Calculated properties

formula & symmetry & system & theory & remark & result \\
\hline
Mg$_{2}$MnSe$_{3}$ & Imm2 & (100) facet, d$_{slab}$ = 8.4 Å & LDA & not the ground state & maximum local spin moment 4.626 μB \\
Sc$_{5}$In$_{2}$Al & Fmmm & - & GGA-PBEsol & doubtful: it relaxed to a cell whose proportions differ from the given one's by over 8% & density of states within about 0.4 eV of the Fermi energy 1.186 states/eV per atom \\
Ta5Rh & P4/mmm & (110) surface, 6.9 Å film & GGA-PBEsol & - & density of states within about 0.2 eV of the Fermi energy 1.298 states/eV per atom \\
HfZr$_{4}$MoN$_{6}$ & P3m1 & C dopant on a N site (site 4 of 6), substituted fraction x = 1/24 & r²SCAN & - & lattice parameter a 3.128 Å; lattice parameter c 16.49 Å; avg. dopant–NN distance (6 neighbors) 2.265 Å; change in cell volume per atom 0.311 % \\
Pb$_{5}$STe$_{4}$ & R$\bar{3}$m & - & HSEsol & - & calculated minimum direct band gap 0.996 eV \\
La6PAs5 & C2/m & (010) surface, 12.9 Å film & GGA-PBEsol & - & work function 3.39 eV \\
Rh$_{3}$In & Pmmn & (100) facet, d$_{slab}$ = 6.8 Å & r²SCAN & - & density of states within about 0.2 eV of the Fermi energy 1.216 states/eV per atom \\
In$_{5}$N$_{2}$P$_{2}$Sb & I$\bar{4}$m2 & - & HSE & - & calculated energy gap 0.00 eV \\
CdHg$_{3}$Se$_{2}$S$_{2}$ & Cmm2 & - & Stillinger-Weber (force field) & - & cell volume per atom 26.5 Å3/atom \\
Sc2TeSe & P-6m2 & - & GGA-PBEsol & - & cell volume per atom 22.1 Å3/atom \\
TaPtZn$_{2}$ & P4mm & - & HSE03+SOC & - & density of states within about 0.2 eV of the Fermi energy 0.238 states/eV per atom; Fermi velocity averaged over the Fermi surface 6.798 10⁵ m/s \\
VTe$_{4}$ & Cccm & neutral Te vacancy defect, calculated in a cell of 30 atoms & r²SCAN & doubtful: the moment doesn't fit the electron count, so bands are partly filled on this k-mesh & net spin magnetic moment per cell 6.841 μB; maximum local spin moment 1.656 μB \\
MnFe3Ni4 & P2/m & neutral Ni vacancy (next to 4 Fe, 4 Mn and 4 Ni), 32-atom cell & vdW-DF-cx & - & density of states within about 0.4 eV of the Fermi energy 0.898 states/eV per atom; electron spin polarization in an energy window around E$_{F}$ -35.49 %; net spin magnetic moment per cell 55.81 μB; maximum local spin moment 3.275 μB \\
V$_{4}$N & Pm$\bar{3}$m & - & r²SCAN & - & calculated energy gap 0.00 eV \\
ilmenite-type MgGeO$_{3}$ & - & W dopant on a Ge site, substituted fraction x = 1/8 & GGA-PBEsol & - & net spin magnetic moment per cell 2 μB; maximum local spin moment 0.942 μB \\
Ca$_{2}$Au$_{3}$Zn$_{6}$ & P31m & neutral Zn-on-Au antisite, supercell size: 33 atoms, reference: pure elements & PET-OMAD-S (machine-learned potential) & - & E$_{form}$ 0.77 eV \\
HMnNiO3 & Cmc21 & neutral Li interstitial, 24-atom cell & r²SCAN+rVV10 & doubtful & net spin magnetic moment per cell 0.084 μB; maximum local spin moment 3.764 μB \\
Sc$_{4}$Rh$_{2}$NiGa & R$\bar{3}$m & - & HSEsol & - & calculated energy gap 0.00 eV \\
Y$_{3}$PtGa$_{3}$ & P$\bar{1}$ & - & r²SCAN+SOC & - & density of states within about 0.4 eV of the Fermi energy 0.581 states/eV per atom \\
Ti$_{3}$Se$_{5}$ & P$\bar{1}$ & neutral Ti vacancy defect (site 3 of 4), calculated in a cell of 32 atoms & r²SCAN & - & density of states within about 0.4 eV of the Fermi energy 0.519 states/eV per atom \\
SrAuAg & P$\bar{6}$m2 & (11$\bar{2}$0) facet, d$_{slab}$ = 11.8 Å & LDA & doubtful & density of states within about 0.2 eV of the Fermi energy 0.268 states/eV per atom \\
Rh & - & (001) facet, d$_{slab}$ = 5.7 Å & GGA-PBEsol & - & specific surface energy 2.72 J/m² \\
Zr$_{4}$PdAu & P4/mmm & (110) facet, d$_{slab}$ = 9.3 Å & vdW-DF3-opt2 & doubtful: it includes the strain energy of another functional's geometry & specific surface energy 1.95 J/m² \\
α-CuI$_{2}$O$_{6}$ & - & - & r²SCAN & - & maximum local spin moment 0.703 μB \\
SrPtIn & P2$_{1}$3 & (001) facet, d$_{slab}$ = 10.5 Å & HSE & doubtful: it includes the strain energy of another functional's geometry & specific surface energy 0.75 J/m² \\
Ir$_{7}$Rh$_{2}$ & P$\bar{3}$1m & (11$\bar{2}$0) facet, d$_{slab}$ = 9.4 Å & r²SCAN & - & specific surface energy 2.93 J/m² \\
chalcopyrite MgGeAs$_{2}$ & - & Ga dopant on a Mg site, substituted fraction x = 1/8 & HSE & - & calculated width of the largest electronic gap close to E$_{F}$ 0.945 eV; calculated occupied-unoccupied gap 0.000 eV \\
Co$_{4}$NiSi$_{10}$ & I4/mmm & - & GGA-PBEsol & - & incompressibility 191 GPa \\
MgZn7O8 & R3m & Ni substituting for Zn (site 4 of 7), 1 in 21 & EV93 & - & net spin magnetic moment per cell 2.01 μB; maximum local spin moment 1.588 μB \\
Fe$_{2}$Pd$_{3}$Pt$_{3}$ & Fmmm & - & vdW-DF-cx & not the ground state & magnetic moment 1.06 μB per atom \\
SiSn & P4$_{3}$22 & (001) facet, 11.9 Å layer with hydrogen surface passivation & GGA-PBEsol & - & EA 3.85 eV \\
Z phase (NbCrN) & - & vanadium dopant on a Nb site, doped with 25% vanadium & PBEsol+DMFT & - & maximum dynamically screened moment of a d shell in the paramagnetic state 0.436 μB; maximum instantaneous local moment of a d shell 1.934 μB \\